Simulation summary

HISS + transition-state theory with a kT/h prefactor gives an N vacancy near the interface of Si3N4 on the polar faces of GaN (5.1 Å into the amorphous Si3N4 from interface 1, the Ga face, (0001), of GaN against Si3N4, total charge +1, reaction: among the atoms of the N vacancy + H2, a step that breaks Si-N, Si-N and H-H and forms H-Si, N-Si, Si-H, Si-H and Si-N) (remark: one path at one site in one model; a more direct path may be much lower; not checked against measurements) a log10 of the ZPE-corrected forward rate constant in s⁻¹ at 125 °C of 5.7 and a log10 of the ZPE-corrected forward rate constant in s⁻¹ at 400 °C of 8.9. HSE06 + transition-state theory with a kT/h prefactor gives a Si dangling bond (back-bonded to two Ge and one Si) near the HfO<sub>2</sub>/SiO<sub>2</sub>/Si<sub>0.75</sub>Ge<sub>0.25</sub>(001) interface with Si<sub>0.75</sub>Ge<sub>0.25</sub> strained to Si (0.6 Å into the Si0.75Ge0.25 from interface 4, the lower (001) face of Si0.75Ge0.25 against SiO2, total charge 0, reaction: Si• + HF → Si-F + H) (remark: one path at one site in one model; a route with other bond changes is lower; the released atom ends up bonded, not free; not checked against measurements) a log10 of the ZPE-corrected forward rate constant in s⁻¹ at 125 °C of -5.7, a log10 of the ZPE-corrected forward rate constant in s⁻¹ at 400 °C of 2.1, a log10 k<sub>r</sub> (s⁻¹, ZPE-corrected, T = 125 °C) of -7.1 and a log10 k<sub>r</sub> (s⁻¹, ZPE-corrected, T = 400 °C) of 1.3. HSE06+D3(BJ) + transition-state theory with a kT/h prefactor predicts that a regular B-N bond near the interface of h-BN on monolayer MoS2 (1.8 Å into the h-BN from interface 1, total charge 0, reaction: among the atoms of B-N + H2, a step that breaks H-H and forms B-H and N-H) (remark: one path at one site in one model; a more direct path may be much lower; an end point may not be fully relaxed; may include a change elsewhere in the stack; not checked against measurements) has a log10 of the ZPE-corrected forward rate constant in s⁻¹ at 125 °C of -9.1, a log10 of the ZPE-corrected forward rate constant in s⁻¹ at 400 °C of 0.1, a log10 k<sub>r</sub> (s⁻¹, ZPE-corrected, T = 125 °C) of 8.0 and a log10 k<sub>r</sub> (s⁻¹, ZPE-corrected, T = 400 °C) of 10.2. r2SCAN+rVV10 + transition-state theory with a kT/h prefactor predicts that a regular Zn-O bond near the interface of amorphous HfO2 on amorphous InGa3Zn2O8 (0.3 Å into the amorphous HfO2 from interface 1, total charge 0, reaction: Zn-O + H2O → Zn-OH + H-O) (remark: one path at one site in one model; not checked against measurements) has a log10 of the ZPE-corrected forward rate constant in s⁻¹ at 125 °C of -0.7, a log10 of the ZPE-corrected forward rate constant in s⁻¹ at 400 °C of 5.1, a log10 k<sub>r</sub> (s⁻¹, ZPE-corrected, T = 125 °C) of 3.3 and a log10 k<sub>r</sub> (s⁻¹, ZPE-corrected, T = 400 °C) of 7.4. r2SCAN + transition-state theory with a kT/h prefactor predicts that Si DB with Si_2O backbonding near the interface of HfO<sub>2</sub>/SiO<sub>2</sub>/Si(001) (0.6 Å into the Si from interface 1, the upper (001) face of Si against SiO2, total charge 0, reaction: Si-H + HF → Si-F + H2) (remark: one path at one site in one model; not checked against measurements) has a log10 of the ZPE-corrected forward rate constant in s⁻¹ at 125 °C of 4.3, a log10 of the ZPE-corrected forward rate constant in s⁻¹ at 400 °C of 8.1, a log10 k<sub>r</sub> (s⁻¹, ZPE-corrected, T = 125 °C) of -21.8 and a log10 k<sub>r</sub> (s⁻¹, ZPE-corrected, T = 400 °C) of -7.4. HSE06 + transition-state theory with a kT/h prefactor predicts that a threefold-coordinated Si atom (O_3≡Si•) near the interface of SiO<sub>2</sub> on Si(001) (model 3) (3.6 Å into the amorphous SiO2 from interface 2, total charge 0, reaction: Si• + H2O → Si-OH + H) (remark: one path at one site in one model; the released atom ends up bonded, not free; not checked against measurements) has a log10 of the ZPE-corrected forward rate constant in s⁻¹ at 125 °C of 2.8 and a log10 of the ZPE-corrected forward rate constant in s⁻¹ at 400 °C of 7.1. r2SCAN + transition-state theory with a kT/h prefactor predicts that vacant O site near the boundary between non-crystalline La<sub>2</sub>O<sub>3</sub> and non-crystalline SiO<sub>2</sub> (0.3 Å into the amorphous SiO2 from interface 1, total charge +1, reaction: H in the O vacancy → the vacancy + H on a nearby anion) (remark: one path at one site in one model; not checked against measurements) has a log10 of the ZPE-corrected forward rate constant in s⁻¹ at 125 °C of -10.0 and a log10 of the ZPE-corrected forward rate constant in s⁻¹ at 400 °C of -0.4. r2SCAN + transition-state theory with a kT/h prefactor gives a •N=Si2 center near the interface of Si<sub>3</sub>N<sub>4</sub> on Si(001) (1.6 Å into the amorphous Si3N4 from interface 2, total charge +1, reaction: N-H → bare N + H in a nearby bond) (remark: one path at one site in one model; a carrier stays in the bands, so the reacting atoms have another charge; not checked against measurements) a log10 of the ZPE-corrected forward rate constant in s⁻¹ at 125 °C of -23.5 and a log10 of the ZPE-corrected forward rate constant in s⁻¹ at 400 °C of -8.4. HSE06 + transition-state theory with a kT/h prefactor gives the Si dangling bond with one Ge, one O and one Si neighbour near the interface of HfO<sub>2</sub>/SiO<sub>2</sub> on (001)-oriented Si<sub>0.5</sub>Ge<sub>0.5</sub> strained to Si (0.7 Å into the Si0.5Ge0.5 from interface 1, the upper (001) face of Si0.5Ge0.5 against SiO2, total charge 0, reaction: Si• + HF → Si-F + H) (remark: one path at one site in one model; the released atom ends up bonded, not free; an end point may not be fully relaxed; not checked against measurements) a log10 of the ZPE-corrected forward rate constant in s⁻¹ at 125 °C of 1.3, a log10 of the ZPE-corrected forward rate constant in s⁻¹ at 400 °C of 6.3, a log10 k<sub>r</sub> (s⁻¹, ZPE-corrected, T = 125 °C) of -8.1 and a log10 k<sub>r</sub> (s⁻¹, ZPE-corrected, T = 400 °C) of 0.7. r2SCAN + transition-state theory with a kT/h prefactor predicts that a regular Al-O bond near the interface of Al2O3 on Ga-terminated GaAs(001) (1.2 Å into the amorphous Al2O3 from interface 1, the upper cation-terminated (001) face of GaAs against Al2O3, total charge 0, reaction: Al-O + H2 → Al-H + H-O) (remark: one path at one site in one model; not checked against measurements) has a log10 of the ZPE-corrected forward rate constant in s⁻¹ at 125 °C of 2.3, a log10 of the ZPE-corrected forward rate constant in s⁻¹ at 400 °C of 6.8, a log10 k<sub>r</sub> (s⁻¹, ZPE-corrected, T = 125 °C) of 10.5 and a log10 k<sub>r</sub> (s⁻¹, ZPE-corrected, T = 400 °C) of 11.7. HISS + transition-state theory with a kT/h prefactor gives an O vacancy near the monoclinic-HfO<sub>2</sub>(001)/amorphous-SiO<sub>2</sub> interface (2.5 Å into the monoclinic HfO2 from interface 1, total charge +1, reaction: H in the O vacancy → the vacancy + H on a nearby anion) (remark: one path at one site in one model; not checked against measurements) a log10 of the ZPE-corrected forward rate constant in s⁻¹ at 125 °C of -28.4, a log10 of the ZPE-corrected forward rate constant in s⁻¹ at 400 °C of -11.3, a log10 k<sub>r</sub> (s⁻¹, ZPE-corrected, T = 125 °C) of 1.9 and a log10 k<sub>r</sub> (s⁻¹, ZPE-corrected, T = 400 °C) of 6.6. r2SCAN + transition-state theory with a kT/h prefactor gives a germanium dangling bond with three silicon neighbors near the interface between SiO<sub>2</sub> and relaxed Si<sub>0.75</sub>Ge<sub>0.25</sub>(001) (0.5 Å into the Si0.75Ge0.25 from interface 2, total charge +1, reaction: Ge-H + H on an anion → bare Ge + H2) (remark: one path at one site in one model; the same calculation in HSE06 missed its lab check) a log10 of the ZPE-corrected forward rate constant in s⁻¹ at 125 °C of 10.1, a log10 of the ZPE-corrected forward rate constant in s⁻¹ at 400 °C of 11.5, a log10 k<sub>r</sub> (s⁻¹, ZPE-corrected, T = 125 °C) of 9.1 and a log10 k<sub>r</sub> (s⁻¹, ZPE-corrected, T = 400 °C) of 10.9. RPBE + transition-state theory with a kT/h prefactor gives the •Ge≡Ge3 defect near the GeO<sub>2</sub>/Ge(001) interface (0.9 Å into the Ge from interface 1, total charge 0, reaction: Ge-H + HF → Ge-F + H2) (remark: one path at one site in one model; not checked against measurements) a log10 of the ZPE-corrected forward rate constant in s⁻¹ at 125 °C of -5.4, a log10 of the ZPE-corrected forward rate constant in s⁻¹ at 400 °C of 2.3, a log10 k<sub>r</sub> (s⁻¹, ZPE-corrected, T = 125 °C) of -4.4 and a log10 k<sub>r</sub> (s⁻¹, ZPE-corrected, T = 400 °C) of 2.9. r2SCAN + transition-state theory with a kT/h prefactor predicts that a Ge dangling bond (backed by three Ge) near the interface of Al2O3 on Ge(001) (0.6 Å into the Ge from interface 2, the lower (001) face of Ge against Al2O3, total charge 0, reaction: Ge• + H2 → Ge-H + H) (remark: one path at one site in one model; the released atom ends up bonded, not free; an end point may not be fully relaxed; not checked against measurements) has a log10 of the ZPE-corrected forward rate constant in s⁻¹ at 125 °C of -2.7 and a log10 of the ZPE-corrected forward rate constant in s⁻¹ at 400 °C of 3.9. HSE06 + transition-state theory with a kT/h prefactor predicts that O-vacancy defect near the interface between Al<sub>2</sub>O<sub>3</sub> and Al<sub>0.25</sub>Ga<sub>0.75</sub>N(0001) (0.8 Å into the amorphous Al2O3 from interface 1, the Ga face, (0001), of Al0.25Ga0.75N against Al2O3, total charge +2, reaction: H in the O vacancy + H on a nearby anion → the vacancy + H2) (remark: one path at one site in one model; not checked against measurements) has a log10 of the ZPE-corrected forward rate constant in s⁻¹ at 125 °C of -0.5 and a log10 of the ZPE-corrected forward rate constant in s⁻¹ at 400 °C of 5.2. r2SCAN + transition-state theory with a kT/h prefactor predicts that non-defect O atom near the interface of a-In<sub>2</sub>O<sub>3</sub> with an a-HfO<sub>2</sub> overlayer (0.3 Å into the amorphous In2O3 from interface 2, total charge +1, reaction: O-H → H on another O, sought towards the channel's middle) (remark: one path at one site in one model; not checked against measurements) has a log10 of the ZPE-corrected forward rate constant in s⁻¹ at 125 °C of 10.1, a log10 of the ZPE-corrected forward rate constant in s⁻¹ at 400 °C of 11.5, a log10 k<sub>r</sub> (s⁻¹, ZPE-corrected, T = 125 °C) of 7.1 and a log10 k<sub>r</sub> (s⁻¹, ZPE-corrected, T = 400 °C) of 9.7. RPBE + transition-state theory with a kT/h prefactor predicts that non-defect Zn-O bond near the interface of a-InGa<sub>3</sub>Zn<sub>2</sub>O<sub>8</sub> covered by a-Al<sub>2</sub>O<sub>3</sub> (1.6 Å into the amorphous InGa3Zn2O8 from interface 1, total charge 0, reaction: Zn-O + H2O → Zn-OH + H-O) (remark: one path at one site in one model; the bonds that change differ from those named; not checked against measurements) has a log10 of the ZPE-corrected forward rate constant in s⁻¹ at 125 °C of 5.4, a log10 of the ZPE-corrected forward rate constant in s⁻¹ at 400 °C of 8.7, a log10 k<sub>r</sub> (s⁻¹, ZPE-corrected, T = 125 °C) of 8.7 and a log10 k<sub>r</sub> (s⁻¹, ZPE-corrected, T = 400 °C) of 10.7. r2SCAN + transition-state theory with a kT/h prefactor predicts that a regular O atom near the interface of Al2O3 on cation-terminated In0.5Ga0.5As(001) (0.6 Å into the amorphous Al2O3 from interface 2, the lower cation-terminated (001) face of In0.5Ga0.5As against Al2O3, total charge +1, reaction: H in a bond of the channel → H on the interface's O) (remark: one path at one site in one model; the bonds that change differ from those named; not checked against measurements) has a log10 of the ZPE-corrected forward rate constant in s⁻¹ at 125 °C of 6.3, a log10 of the ZPE-corrected forward rate constant in s⁻¹ at 400 °C of 9.2, a log10 k<sub>r</sub> (s⁻¹, ZPE-corrected, T = 125 °C) of 0.7 and a log10 k<sub>r</sub> (s⁻¹, ZPE-corrected, T = 400 °C) of 5.9. HSE06 + transition-state theory with a kT/h prefactor gives a near-interface dangling-bond defect on a Si atom bonded to three O atoms, in SiO<sub>2</sub> on the polar (0001)/(000-1) surfaces of 4H-SiC (4.6 Å into the amorphous SiO2 from interface 1, the Si face, (0001), of 4H-SiC against SiO2, total charge 0, reaction: Si-H → bare Si + H on a nearby anion) (remark: one path at one site in one model; this method missed its lab check) a log10 of the ZPE-corrected forward rate constant in s⁻¹ at 125 °C of -32.8, a log10 of the ZPE-corrected forward rate constant in s⁻¹ at 400 °C of -13.9, a log10 k<sub>r</sub> (s⁻¹, ZPE-corrected, T = 125 °C) of -3.2 and a log10 k<sub>r</sub> (s⁻¹, ZPE-corrected, T = 400 °C) of 3.6. r2SCAN + transition-state theory with a kT/h prefactor predicts that a Si dangling bond (backed by three Si, a model of the Pb1 centre) near the interface of Si4O5N2 on Si(001) (1.0 Å into the Si from interface 2, total charge 0, reaction: Si-H + H2O → Si-OH + H2) (remark: one path at one site in one model; the bonds that change differ from those named; not checked against measurements) has a log10 of the ZPE-corrected forward rate constant in s⁻¹ at 125 °C of -11.7 and a log10 of the ZPE-corrected forward rate constant in s⁻¹ at 400 °C of -1.4. r2SCAN+rVV10 + transition-state theory with a kT/h prefactor predicts that Si_2O≡Si dangling bond near the Si(001)/HfO<sub>2</sub> interface (0.4 Å into the Si from interface 1, the upper (001) face of Si against HfO2, total charge 0, reaction: Si• + HF → Si-F + H) (remark: one path at one site in one model; the released atom ends up bonded, not free; an end point may not be fully relaxed; more than one step, with one saddle converged; the reactants have a lower arrangement; not checked against measurements) has a log10 of the ZPE-corrected forward rate constant in s⁻¹ at 125 °C of 10.4 and a log10 of the ZPE-corrected forward rate constant in s⁻¹ at 400 °C of 11.6. r2SCAN + transition-state theory with a kT/h prefactor gives vacant O site near the boundary between non-crystalline SiO<sub>2</sub> and non-crystalline InGaZnO<sub>4</sub> (2.2 Å into the amorphous InGaZnO4 from interface 1, total charge 0, reaction: the O vacancy + H2 → 2 H on its cations) (remark: one path at one site in one model; may include a change elsewhere in the stack; not checked against measurements) a log10 of the ZPE-corrected forward rate constant in s⁻¹ at 125 °C of 5.5, a log10 of the ZPE-corrected forward rate constant in s⁻¹ at 400 °C of 8.7, a log10 k<sub>r</sub> (s⁻¹, ZPE-corrected, T = 125 °C) of 4.5 and a log10 k<sub>r</sub> (s⁻¹, ZPE-corrected, T = 400 °C) of 8.2. HISS + transition-state theory with a kT/h prefactor gives vacant O site near the boundary between non-crystalline HfO<sub>2</sub> and non-crystalline InGaZnO<sub>4</sub> (6.7 Å into the amorphous InGaZnO4 from interface 2, total charge +1, reaction: H in the O vacancy → the vacancy + H on a nearby anion) (remark: one path at one site in one model; not checked against measurements) a log10 of the ZPE-corrected forward rate constant in s⁻¹ at 125 °C of -9.3, a log10 of the ZPE-corrected forward rate constant in s⁻¹ at 400 °C of 0.0, a log10 k<sub>r</sub> (s⁻¹, ZPE-corrected, T = 125 °C) of 2.7 and a log10 k<sub>r</sub> (s⁻¹, ZPE-corrected, T = 400 °C) of 7.1. HISS + transition-state theory with a kT/h prefactor gives non-defect O atom near the interface of a-InGaZnO<sub>4</sub> with an a-Al<sub>2</sub>O<sub>3</sub> overlayer (3.9 Å into the amorphous InGaZnO4 from interface 2, total charge +1, reaction: O-H → H on another O, sought towards the channel's middle) (remark: one path at one site in one model; may include a change elsewhere in the stack; the reactants have a lower arrangement; not checked against measurements) a log10 of the ZPE-corrected forward rate constant in s⁻¹ at 125 °C of 10.8 and a log10 of the ZPE-corrected forward rate constant in s⁻¹ at 400 °C of 11.9. r2SCAN+rVV10 + transition-state theory with a kT/h prefactor gives a Ga dangling bond (backed by three N) near the interface of SiO2 on the polar faces of GaN (0.7 Å into the GaN from interface 1, the Ga face, (0001), of GaN against SiO2, total charge 0, reaction: Ga• + H2 → Ga-H + H) (remark: one path at one site in one model; the released atom ends up bonded, not free; the reactants have a lower arrangement; not checked against measurements) a log10 of the ZPE-corrected forward rate constant in s⁻¹ at 125 °C of 6.3 and a log10 of the ZPE-corrected forward rate constant in s⁻¹ at 400 °C of 9.2. RPBE + transition-state theory with a kT/h prefactor predicts that an In dangling bond (back-bonded to two As and one O) near the HfO<sub>2</sub>/In-terminated InAs(001) interface (0.3 Å into the InAs from interface 1, the upper cation-terminated (001) face of InAs against HfO2, total charge 0, reaction: In• + HF → In-F + H) (remark: one path at one site in one model; the released atom ends up bonded, not free; not checked against measurements) has a log10 of the ZPE-corrected forward rate constant in s⁻¹ at 125 °C of 8.9, a log10 of the ZPE-corrected forward rate constant in s⁻¹ at 400 °C of 10.8, a log10 k<sub>r</sub> (s⁻¹, ZPE-corrected, T = 125 °C) of 4.4 and a log10 k<sub>r</sub> (s⁻¹, ZPE-corrected, T = 400 °C) of 8.1. HSE06+D3(BJ) + transition-state theory with a kT/h prefactor predicts that an S vacancy near the a-HfO<sub>2</sub>/monolayer-MoS<sub>2</sub> interface (1.5 Å into the monolayer MoS2 from interface 1, total charge +1, reaction: H in the S vacancy → the vacancy + H on a nearby anion) (remark: one path at one site in one model; not checked against measurements) has a log10 of the ZPE-corrected forward rate constant in s⁻¹ at 125 °C of -6.6 and a log10 of the ZPE-corrected forward rate constant in s⁻¹ at 400 °C of 1.6. r2SCAN+rVV10 + transition-state theory with a kT/h prefactor gives a dangling bond on an N atom bonded to two Si, near Si<sub>3</sub>N<sub>4</sub>/polar-Al<sub>0.25</sub>Ga<sub>0.75</sub>N interfaces (2.7 Å into the amorphous Si3N4 from interface 1, the metal face, (0001), of Al0.25Ga0.75N against Si3N4, total charge 0, reaction: N• + H2 → N-H + H) (remark: one path at one site in one model; the released atom ends up bonded, not free; not checked against measurements) a log10 of the ZPE-corrected forward rate constant in s⁻¹ at 125 °C of 10.6, a log10 of the ZPE-corrected forward rate constant in s⁻¹ at 400 °C of 11.8, a log10 k<sub>r</sub> (s⁻¹, ZPE-corrected, T = 125 °C) of -6.8 and a log10 k<sub>r</sub> (s⁻¹, ZPE-corrected, T = 400 °C) of 1.5. r2SCAN + transition-state theory with a kT/h prefactor predicts that non-defect O atom near the interface of a-In<sub>3</sub>GaZn<sub>2</sub>O<sub>8</sub> with an a-HfO<sub>2</sub> overlayer (2.5 Å into the amorphous In3GaZn2O8 from interface 1, total charge +1, reaction: O-H → H on another O, sought towards the channel's middle) (remark: one path at one site in one model; not checked against measurements) has a log10 of the ZPE-corrected forward rate constant in s⁻¹ at 125 °C of 10.9, a log10 of the ZPE-corrected forward rate constant in s⁻¹ at 400 °C of 12.0, a log10 k<sub>r</sub> (s⁻¹, ZPE-corrected, T = 125 °C) of 3.5 and a log10 k<sub>r</sub> (s⁻¹, ZPE-corrected, T = 400 °C) of 7.5. LC-ωPBE + transition-state theory with a kT/h prefactor predicts that a near-interface Ge dangling-bond defect backed by one Ge and two Si at SiO<sub>2</sub> on relaxed Si<sub>0.5</sub>Ge<sub>0.5</sub>(001) (0.5 Å into the Si0.5Ge0.5 from interface 2, total charge 0, reaction: Ge• + H2 → Ge-H + H) (remark: one path at one site in one model; the released atom ends up bonded, not free; the reactants have a lower arrangement; the same calculation in HSE06 missed its lab check) has a log10 of the ZPE-corrected forward rate constant in s⁻¹ at 125 °C of 6.7 and a log10 of the ZPE-corrected forward rate constant in s⁻¹ at 400 °C of 9.5. r2SCAN + transition-state theory with a kT/h prefactor gives a Ge dangling bond (backed by two Ge and one Si) near the interface of SiO2 on relaxed Si0.25Ge0.75(001) (0.5 Å into the Si0.25Ge0.75 from interface 2, total charge 0, reaction: Ge• + H2 → Ge-H + H) (remark: one path at one site in one model; the released atom ends up bonded, not free; the reactants have a lower arrangement; the same calculation in HSE06 missed its lab check) a log10 of the ZPE-corrected forward rate constant in s⁻¹ at 125 °C of 10.7 and a log10 of the ZPE-corrected forward rate constant in s⁻¹ at 400 °C of 11.8. r2SCAN + transition-state theory with a kT/h prefactor predicts that an O vacancy near the interface of orthorhombic Hf<sub>0.5</sub>Zr<sub>0.5</sub>O<sub>2</sub>(100) on amorphous SiO<sub>2</sub> (1.8 Å into the amorphous SiO2 from interface 1, total charge 0, reaction: Si-Si + H2 → Si-H + H-Si) (remark: one path at one site in one model; not checked against measurements) has a log10 of the ZPE-corrected forward rate constant in s⁻¹ at 125 °C of -16.9 and a log10 of the ZPE-corrected forward rate constant in s⁻¹ at 400 °C of -4.5.